{"formula": "orthorhombic CsPbBr3", "sg": "Pnma", "case": "(010) surface, 6.8 Å film", "xc": "PET-MAD-S 1.6 (machine-learned potential)", "E_surf [J m-2]": 0.21}
{"formula": "Ga₂NAs", "sg": "P3m1", "case": "(112̄0)-oriented surface, d_slab = 5.4 Å", "xc": "r²SCAN+rVV10", "remark": "doubtful: it includes the strain energy of another functional's geometry", "E_surf [J m-2]": 0.56}
{"formula": "BaSrO2", "sg": "P4/mmm", "case": "(110) surface, 8.2 Å film", "xc": "SevenNet-l3i5 (machine-learned potential)", "E_surf [J m-2]": 0.35}
{"formula": "In₅P₃Sb₂", "sg": "R3m", "case": "(112̄0)-oriented surface, d_slab = 8.7 Å", "xc": "PBE+D3(BJ)", "remark": "doubtful: it includes the strain energy of another functional's geometry", "E_surf [J m-2]": 0.57}